Computed values

r2SCAN on HSE06 geometries predicts that Ti incorporated on the Mg sublattice (TiMg) in MgO (Fm$\bar{3}$m) (charge 0, spin 1, about C2h symmetry, nucleus: O with 5 Mg at 2.07 to 2.12 Å and 1 Ti at 2.14 Å, 2.14 Å from the atom with the most spin, mean of 4 alike) (remark: in a test radical the isotropic part was over 25% off the all-electron value) has a Fermi contact hyperfine coupling a$_{iso}$ of ¹⁷O of -0.77 MHz and an A$_{dip}$(¹⁷O) (A∥ = A$_{iso}$ + 2A_dip) of -1.92 MHz. PBEsol on HSE06 geometries predicts that In incorporated on the Hf sublattice adjacent to interstitial Cu (In$_\text{Hf}$–Cu$_\text{i}$) in monoclinic HfO$_2$ (P2$_1$/c) (charge +1, spin 1/2, about C1 symmetry, nucleus: O with 1 Cu at 1.91 Å and 3 Hf at 2.13 to 2.20 Å, 1.91 Å from the atom with the most spin) has a Fermi contact hyperfine coupling a$_{iso}$ of ¹⁷O of -26.2 MHz, an A$_{dip}$(¹⁷O) (A∥ = A$_{iso}$ + 2A_dip) of -18.1 MHz, a nuclear quadrupole coupling constant of ¹⁷O of -3.45 MHz and a Voronoi spin population of the atom of 0.108 electrons. r2SCAN on HSE06 geometries predicts that Hg on Ti's site in rutile TiO2 (P42/mnm) (charge -1, spin 1/2, about Ci symmetry, nucleus: O with 2 Ti at 1.93 to 1.94 Å and 1 Hg at 2.13 Å, 2.13 Å from the atom with the most spin, mean of 2 alike) (remark: this charge is never the stable one; in a test radical the isotropic part was over 25% off the all-electron value) has a Fermi contact hyperfine coupling a$_{iso}$ of ¹⁷O of -50.1 MHz and an A$_{dip}$(¹⁷O) (A∥ = A$_{iso}$ + 2A_dip) of -33.8 MHz. r2SCAN on HSE06 geometries predicts that S incorporated on the O sublattice (SO) in ordered Hf$_{0.5}$Zr$_{0.5}$O$_2$ (Pc) (polar orthorhombic phase, Hf and Zr in alternate (001) planes, charge +3, spin 1/2, on the O site with 2 Hf and 1 Zr at a mean 2.11 Å, about C1 symmetry, nucleus: O with 1 S at 1.64 Å, 2 Hf at 2.22 to 2.31 Å and 1 Zr at 2.53 Å, 1.64 Å from the atom with the most spin) (remark: this charge is never the stable one; in a test radical the isotropic part was over 25% off the all-electron value) has a Fermi contact hyperfine coupling a$_{iso}$ of ¹⁷O of -12.3 MHz and an A$_{dip}$(¹⁷O) (A∥ = A$_{iso}$ + 2A_dip) of -10.2 MHz.